Simulation summary

Crystal	Symmetry	Case	Method	Remark	Result
tetragonal Zr4Ir4FeCoNi2Al4	I-42m	-	GAM	-	net moment 0.16 μB per atom
tetragonal Mn8Si	I4/mmm	-	SevenNet-l3i5 (machine-learned potential)	-	elastic constant C44 134.6 GPa; Poisson's ratio (Hill average) 0.345; longitudinal speed of sound in a polycrystal 6.144 km/s; transverse speed of sound in a polycrystal 2.991 km/s; elastic Debye temperature 450.2 K
Sc2AlInSe6	Cm	-	r²SCAN+D3(BJ)	doubtful: the cell and its end members may not have kept one structure	energy of mixing from ScInSe3 and ScAlSe3 in the Cmc21 structure 8.351 meV/atom
Cd6ZnS7	F222	Hg substituting for Cd (site 1 of 3), 1 in 12	HSE06	-	calculated widest gap near the Fermi level 2.039 eV; calculated gap between filled and empty levels 2.039 eV
(1 0 1)-oriented tetragonal CaNi4Sn2 surface	I4/mcm	d_slab = 13.6 Å	LDA	-	work function 4.10 eV
trigonal RbFeGaF6	P312	neutral O interstitial, relative to the pure elements, supercell of 27 atoms	r²SCAN	-	defect formation energy -1.30 eV
(1 0 0)-oriented tetragonal RhNi3 surface	I4/mmm	d_slab = 7.1 Å	vdW-DF2	-	work function 5.36 eV
cubic Cs2InCrI6	Fm-3m	neutral In vacancy, supercell size: 40 atoms	r²SCAN	not the ground state	mean outward shift of the defect site's first shell of neighbours 0.033 Å; largest shift of a host atom 0.175 Å